Ce1 K2 Mg1 S4 [No. 10] / r2SCAN+SOC / SOC-induced valence-band spin splitting: 0.00 meV / VB spin-splitting coefficient α: 0.00 eV Å / spin splitting ΔCB: 0.00 meV / spin-splitting parameter α of the conduction band: 0.00 eV Å
CaGeN2 [Pna21] / r²SCAN / Ge NQCC (absolute value): 13.4 MHz / highest ν_NQR(Ge): 2.12 MHz
B2 C2 Sc1 [No. 55] / r²SCAN / interband imaginary permittivity ε″ at 3 eV: 5.4 / interband imaginary permittivity ε″ at 5 eV: 5.9
B24 Ba3 Y1 [No. 123] / r²SCAN / interband imaginary permittivity ε″ at 0.5 eV: 1.7 / interband imaginary permittivity ε″ at 0.75 eV: 13 / interband imaginary permittivity ε″ at 1 eV: 5.9 / interband imaginary permittivity ε″ at 1.25 eV: 1.7 / interband imaginary permittivity ε″ at 1.5 eV: 0.97 / interband imaginary permittivity ε″ at 2 eV: 1.2
Ag4In3Sn [Pmm2] / r²SCAN / interband imaginary permittivity ε″ at 3 eV: 7.2 / interband imaginary permittivity ε″ at 5 eV: 2.6
As1 C2 Ga1 Zr4 [No. 187] / r²SCAN / L* (CIELAB colour): 72 / a* coordinate in CIELAB color space: 1 / b* coordinate in CIELAB colour space: 1 / CIELAB chroma C*: 1
HoHP4O12 [P21/c] / r²SCAN / electron mass parallel to the b-axis: 0.54 mₑ / effective mass of electrons at an angle of 7° to the normal of the (100) plane: 0.55 mₑ / electron effective mass in a direction tilted 7 degrees from the c axis: 0.57 mₑ
Cr1 Ga1 O6 Rh1 [No. 102] / r²SCAN / Cr NQCC (absolute value): 21.1 MHz / highest ν_NQR(Cr): 12.0 MHz / electric field gradient (EFG) Vzz at rhodium nuclei: 11.1 ×10²¹ V/m² / Rh quadrupolar asymmetry parameter ηQ: 0.22
Li4 Sb2 Sn1 [No. 166] / HSE06 / calculated direct band gap: 1.15 eV / calculated band-gap energy (incl. SOC): 0.71 eV / calculated direct band gap with SOC: 0.96 eV
Cs2 F12 Ni1 Pd3 [No. 12] / r2SCAN+U / mean Bader effective charge QB of Cs: 0.95 e / mean Bader effective charge QB of Ni: 1.53 e / mean Bader effective charge QB of Pd: 1.52 e / mean Bader effective charge QB of F: -0.67 e
Gd2W2O9 [Pbcn] / HSE06 / calculated bandgap energy: 3.75 eV
Ti3Mn2Ga3 [P-62m] / r²SCAN / bare intraband plasma frequency ħω_p: 3.27 eV / lowest unscreened intraband plasma energy over electric-field directions: 2.32 eV / lowest bulk plasmon energy: 16.36 eV / negative of the ratio of the real to the imaginary part of the permittivity at 633 nm: 0.12 / solar-weighted absorptance of an optically thick sample: 42 % / VLT (10 nm film): 23 %
Au4 Ba1 In2 [No. 140] / r²SCAN / barium 5p occupation number per atom: 6.0 / occupied Ba 5p band center relative to the Fermi level: -14.14 eV / gold 5d occupation number per atom: 9.7 / occupied Au 5d band center relative to the Fermi level: -4.67 eV / indium 5s occupation number per atom: 1.4 / occupied In 5s band center relative to the Fermi level: -5.81 eV
Ga2 Mg3 Ni2 [No. 57] / r²SCAN / V/N: 16.3 Å^3/atom
benitoite-type BaZrSi3O9 / r²SCAN / B0: 109 GPa
In1 Na2 O4 Tl1 [No. 10] / r²SCAN / ΔE(VB1–VB2): 0.00 eV